Simulation summary

With WC, we obtain for GaNi3 (Pm-3m) an average DOS within approximately ±0.2 eV of the Fermi level of 0.975 states/eV per atom, a mean magnitude of the group velocity on the Fermi surface of 2.274 10⁵ m/s, an electron spin polarization in an energy window around EF of -35.59 % and a max. atomic spin moment ms of 0.225 μ_B.
Calculations on orthorhombic Al2B4N5As (No. 38) with HSE06@PBE yield a calculated minimum direct band gap of 1.412 eV.
With SCAN, we obtain for SnGe7 (R3) (+1.2% biaxial strain in the (0001) plane) an average DOS within approximately ±0.2 eV of the Fermi level of 0.243 states/eV per atom.
With r²SCAN, we obtain for cubic NbFeBi (No. 216) (on the lattice of NbFeSb) a bulk modulus K of 211 GPa.
With LDA, we obtain for cubic CsTlCl3 (cesium thallium trichloride) (No. 225) (+1% uniaxial strain along [110]) a ΔE vs. the undeformed cell of 0.127 meV/atom and a uniaxial stress (+ tensile, − compressive) of 0.120 GPa.
With GGA-PBEsol, we obtain for w-boron arsenide (-1.2% biaxial strain in the (0001) plane) a static dielectric constant κ of 9.8.
Calculations on hexagonal FeNiSn2 (No. 191) (at 3 GPa) with GGA-PBEsol yield an average DOS within approximately ±0.4 eV of the Fermi level of 0.741 states/eV per atom, an electron spin polarization in an energy window around EF of -23.07 % and a max. atomic spin moment ms of 1.702 μ_B.
With optB86b-vdW, we obtain for orthorhombic CoNiGeSi (No. 25) (-2% biaxial strain in the (100) plane) (remark: doubtful: it relaxed to a cell whose proportions differ from the given one's by over 8%) an average DOS within approximately ±0.2 eV of the Fermi level of 0.572 states/eV per atom, a mean magnitude of the group velocity on the Fermi surface of 3.043 10⁵ m/s, a ΔE vs. the undeformed cell of 5.140 meV/atom and a half-trace of the in-plane stress tensor (compression negative) of -3.351 GPa.
With r²SCAN, we obtain for orthorhombic Zr3CN2 (No. 71) an average DOS within approximately ±0.2 eV of the Fermi level of 0.276 states/eV per atom.
With rev-vdW-DF2, we obtain for trigonal As4SeS (No. 164) a ΔHf of -0.05 eV atom⁻¹.
Calculations on monoclinic RbBSe3 (No. 14) (+1.6% biaxial strain in the (100) plane) with GGA-PBE yield a me* of 0.83 m₀.
With GGA-PBEsol, we obtain for rhombohedral SrHfO3 (strontium hafnate) (No. 160) (at 10 GPa) an average volume per atom of 13.2 Å^3/atom.